DFT results

According to r²SCAN, an O atom (bonded to 2 Ga and 1 Zn; 2.77 Å from the defect) at an O vacancy with one H 2.4 Å away (charge -1; as H on metal; the missing O was bonded to 3 Ga; the metals nearest to the vacant site are Ga at 1.5 Å, Ga at 1.7 Å, Ga at 2.1 Å, Ga at 3.1 Å and Zn at 3.4 Å) in amorphous Ga-Zn oxide (Ga:Zn = 5:1) (remark: not checked against measurements; a learned potential made the glass; metals trap two of the electrons; without the cell's charged background, about 0.2 eV higher per unit of positive charge; with the core hole its sign may differ) has an initial-state O 1s core-level binding energy shift relative to the O average in the defect-free film of -0.71 eV and an O 1s binding energy shift in the initial-state approximation, relative to the same atom without the defect of -0.20 eV.

According to r²SCAN, an O atom (bonded to 1 Ga and 3 Zn; 2.86 Å from the defect) at an O vacancy with one H 2.5 Å away (charge -1; as H on metal; the missing O was bonded to 1 Ga and 2 Zn; the metals nearest to the vacant site are Ga at 1.6 Å, Zn at 1.7 Å, Zn at 2.2 Å, Ga at 2.9 Å and Ga at 3.3 Å) in amorphous gallium zinc oxide with an atomic Ga:Zn ratio of 1:1 (remark: not checked against measurements; a learned potential made the glass; metals trap two of the electrons; without the cell's charged background, about 0.2 eV higher per unit of positive charge; with the core hole its sign may differ) has an initial-state O 1s core-level binding energy shift relative to the O average in the defect-free film of -0.28 eV and an O 1s binding energy shift in the initial-state approximation, relative to the same atom without the defect of -0.20 eV.

At the r²SCAN level, an O atom (bonded to 3 In and 1 Ga; 2.96 Å from the defect) at an O vacancy (charge 0; the missing O was bonded to 1 In, 2 Ga and 1 Zn; nearest metals Ga at 1.6 Å, Ga at 1.6 Å, In at 2.2 Å, Zn at 2.4 Å and In at 3.7 Å) in amorphous indium gallium zinc oxide with an atomic ratio of In:Ga:Zn = 2:1:1 (remark: not checked against measurements; a learned potential made the glass; with the core hole its sign may differ) shows an initial-state O 1s core-level binding energy shift relative to the O average in the defect-free film of 0.17 eV and an O 1s binding energy shift in the initial-state approximation, relative to the same atom without the defect of 0.04 eV.

At the r²SCAN level, an O atom (bonded to 4 In; to 3 In without the defect; 3.51 Å from the defect) at interstitial H (charge -1; as a hydroxyl; nearest metals Zn at 2.5 Å, In at 2.5 Å, In at 2.7 Å, In at 2.8 Å and In at 3.0 Å) in amorphous indium gallium zinc oxide with an atomic ratio of In:Ga:Zn = 4:1:1 (remark: not checked against measurements; a learned potential made the glass; metals trap two of the electrons, and in HSE06 such forms are almost never as stable as charge +1; includes a lasting rearrangement of the glass; without the cell's charged background, about 0.2 eV higher per unit of positive charge; with the core hole its sign may differ) shows an initial-state O 1s core-level binding energy shift relative to the O average in the defect-free film of -0.10 eV and an O 1s binding energy shift in the initial-state approximation, relative to the same atom without the defect of 0.15 eV.

At the r²SCAN level, an O atom (bonded to 1 Ga and 3 Zn; 3.73 Å from the defect) at an O vacancy holding two H (charge +2; as one H on metal and a hydroxyl; the missing O was bonded to 2 Ga and 1 Zn; nearest metals Ga at 1.8 Å, Ga at 1.9 Å, Zn at 2.6 Å, Ga at 2.9 Å and Ga at 3.7 Å) in amorphous indium gallium zinc oxide with an atomic ratio of In:Ga:Zn = 1:4:1 (remark: not checked against measurements; a learned potential made the glass; without the cell's charged background, about 0.2 eV higher per unit of positive charge; with the core hole its sign may differ) shows an initial-state O 1s core-level binding energy shift relative to the O average in the defect-free film of -0.02 eV and an O 1s binding energy shift in the initial-state approximation, relative to the same atom without the defect of 0.13 eV.

According to r²SCAN, an O atom (bonded to 2 In and 1 Zn; to 1 In and 2 Zn without the defect; 3.00 Å from the defect) at interstitial H (charge -1; as H on metal; nearest metals Zn at 1.6 Å, Zn at 1.7 Å, In at 2.9 Å, In at 3.3 Å and Zn at 3.6 Å) in amorphous indium zinc oxide with an atomic In:Zn ratio of 2:1 (remark: not checked against measurements; a learned potential made the glass; usually not the lowest form at this charge; includes a lasting rearrangement of the glass; without the cell's charged background, about 0.2 eV higher per unit of positive charge; with the core hole its sign may differ) has an initial-state O 1s core-level binding energy shift relative to the O average in the defect-free film of -0.09 eV and an O 1s binding energy shift in the initial-state approximation, relative to the same atom without the defect of 0.17 eV.

According to r²SCAN, an O atom (bonded to 1 Ga and 3 Zn; 3.58 Å from the defect) at an O vacancy holding two H (charge +2; as one H on metal and a hydroxyl; the missing O was bonded to 2 Ga and 1 Zn; nearest metals Ga at 1.7 Å, Zn at 2.0 Å, Ga at 2.9 Å, Zn at 3.0 Å and Ga at 3.3 Å) in amorphous Ga-Zn oxide (Ga:Zn = 1:5) (remark: not checked against measurements; a learned potential made the glass; without the cell's charged background, about 0.2 eV higher per unit of positive charge; with the core hole its sign may differ) has an initial-state O 1s core-level binding energy shift relative to the O average in the defect-free film of 0.33 eV and an O 1s binding energy shift in the initial-state approximation, relative to the same atom without the defect of 0.10 eV.

At the r²SCAN level, an O atom (bonded to 3 Ga; 3.42 Å from the defect) at an O vacancy (charge +2; the missing O was bonded to 1 In and 2 Ga; nearest metals Ga at 2.0 Å, In at 2.1 Å, In at 2.8 Å, Ga at 3.0 Å and Ga at 3.1 Å) in a-InGaZnO4 (cooling rate 270 K/ps) (remark: not checked against measurements; a learned potential made the glass; without the cell's charged background, about 0.2 eV higher per unit of positive charge; with the core hole its sign may differ) shows an initial-state O 1s core-level binding energy shift relative to the O average in the defect-free film of 0.95 eV and an O 1s binding energy shift in the initial-state approximation, relative to the same atom without the defect of 0.04 eV.

At the r²SCAN level, an O atom (bonded to 1 In and 3 Zn; 3.39 Å from the defect) at interstitial H (charge +1; as a hydroxyl; nearest metals In at 2.6 Å, In at 2.7 Å, In at 2.7 Å, Zn at 2.9 Å and Ga at 2.9 Å) in amorphous indium gallium zinc oxide with an atomic ratio of In:Ga:Zn = 5:1:6 (remark: not checked against measurements; a learned potential made the glass; includes a lasting rearrangement of the glass; without the cell's charged background, about 0.2 eV higher per unit of positive charge; with the core hole its sign may differ) shows an initial-state O 1s core-level binding energy shift relative to the O average in the defect-free film of 0.34 eV and an O 1s binding energy shift in the initial-state approximation, relative to the same atom without the defect of 0.15 eV.

At the r²SCAN level, an O atom (bonded to 4 In; 2.76 Å from the defect) at an O vacancy holding one H (charge -1; as H on metal; the missing O was bonded to 4 In; nearest metals In at 2.1 Å, In at 2.1 Å, In at 2.5 Å, In at 2.6 Å and In at 2.8 Å) in amorphous indium gallium zinc oxide with an atomic ratio of In:Ga:Zn = 3:1:1 (remark: not checked against measurements; a learned potential made the glass; it may ionize in a larger cell; metals trap two of the electrons, and in HSE06 such forms are almost never as stable as charge +1; without the cell's charged background, about 0.2 eV higher per unit of positive charge; with the core hole its sign may differ) shows an initial-state O 1s core-level binding energy shift relative to the O average in the defect-free film of -0.14 eV and an O 1s binding energy shift in the initial-state approximation, relative to the same atom without the defect of -0.10 eV.

At the r²SCAN level, an O atom (bonded to 1 In and 3 Zn; 2.73 Å from the defect) at an O vacancy with one H 4.2 Å away (charge -1; as H on metal; the missing O was bonded to 1 Ga and 3 Zn; the metals nearest to the vacant site are Zn at 1.4 Å, Zn at 1.4 Å, Zn at 1.6 Å, Zn at 3.4 Å and Zn at 3.4 Å) in amorphous indium gallium zinc oxide with an atomic ratio of In:Ga:Zn = 1:3:6 (remark: not checked against measurements; a learned potential made the glass; metals trap two of the electrons, and in HSE06 such forms are almost never as stable as charge +1; without the cell's charged background, about 0.2 eV higher per unit of positive charge; with the core hole its sign may differ) shows an initial-state O 1s core-level binding energy shift relative to the O average in the defect-free film of -0.16 eV and an O 1s binding energy shift in the initial-state approximation, relative to the same atom without the defect of 0.10 eV.

According to r²SCAN, an O atom (bonded to 3 In and 1 Ga; 3.55 Å from the defect) at interstitial H (charge -1; as a hydroxyl; nearest metals In at 2.1 Å, In at 2.4 Å, In at 2.4 Å, In at 2.7 Å and In at 2.8 Å) in amorphous indium gallium oxide with an atomic In:Ga ratio of 2:1 (remark: not checked against measurements; a learned potential made the glass; the structure isn't a minimum in HSE06; it may ionize in a larger cell; metals trap two of the electrons, and in HSE06 such forms are almost never as stable as charge +1; without the cell's charged background, about 0.2 eV higher per unit of positive charge; with the core hole its sign may differ) has an initial-state O 1s core-level binding energy shift relative to the O average in the defect-free film of 0.00 eV and an O 1s binding energy shift in the initial-state approximation, relative to the same atom without the defect of -0.02 eV.

At the r²SCAN level, an O atom (bonded to 2 In and 1 Zn; 2.93 Å from the defect) at an O vacancy holding one H (charge -1; as H on metal; the missing O was bonded to 2 In, 1 Ga and 1 Zn; nearest metals Zn at 1.9 Å, In at 2.3 Å, In at 2.3 Å, Ga at 2.5 Å and In at 3.4 Å) in amorphous In-Ga-Zn oxide (In:Ga:Zn = 1:2:1) (remark: not checked against measurements; a learned potential made the glass; it may ionize in a larger cell; metals trap two of the electrons, and in HSE06 such forms are almost never as stable as charge +1; without the cell's charged background, about 0.2 eV higher per unit of positive charge; with the core hole its sign may differ) shows an initial-state O 1s core-level binding energy shift relative to the O average in the defect-free film of -0.81 eV and an O 1s binding energy shift in the initial-state approximation, relative to the same atom without the defect of -0.17 eV.

According to r²SCAN, an O atom (bonded to 1 In and 3 Zn; to 1 In and 2 Zn without the defect; 3.90 Å from the defect) at interstitial H (charge +1; as a hydroxyl; nearest metals Zn at 2.3 Å, Zn at 2.4 Å, Ga at 2.8 Å, Zn at 3.1 Å and Ga at 3.2 Å) in amorphous indium gallium zinc oxide with an atomic ratio of In:Ga:Zn = 1:1:2 (remark: not checked against measurements; a learned potential made the glass; without the cell's charged background, about 0.2 eV higher per unit of positive charge; with the core hole its sign may differ) has an initial-state O 1s core-level binding energy shift relative to the O average in the defect-free film of 0.72 eV and an O 1s binding energy shift in the initial-state approximation, relative to the same atom without the defect of 0.97 eV.

According to r²SCAN, an O atom (bonded to 1 In and 2 Ga; 3.87 Å from the defect) at an O vacancy (charge 0; the missing O was bonded to 3 Ga; nearest metals Ga at 1.4 Å, Ga at 1.6 Å, Ga at 2.8 Å, Ga at 3.2 Å and Ga at 3.4 Å) in amorphous In-Ga oxide (In:Ga = 1:5) (remark: not checked against measurements; a learned potential made the glass; with the core hole its sign may differ) has an initial-state O 1s core-level binding energy shift relative to the O average in the defect-free film of -0.19 eV and an O 1s binding energy shift in the initial-state approximation, relative to the same atom without the defect of -0.03 eV.

According to r²SCAN, an O atom (bonded to 3 In; to 4 In without the defect; 1.56 Å from the defect) at interstitial H (charge -1; as a hydroxyl; nearest metals In at 2.5 Å, In at 2.6 Å, In at 2.8 Å, In at 2.9 Å and In at 3.3 Å) in In2O3 in the amorphous state (remark: not checked against measurements; a learned potential made the glass; it may ionize in a larger cell; metals trap two of the electrons, and in HSE06 such forms are almost never as stable as charge +1; without the cell's charged background, about 0.2 eV higher per unit of positive charge; with the core hole its sign may differ) has an initial-state O 1s core-level binding energy shift relative to the O average in the defect-free film of -0.71 eV and an O 1s binding energy shift in the initial-state approximation, relative to the same atom without the defect of -0.45 eV.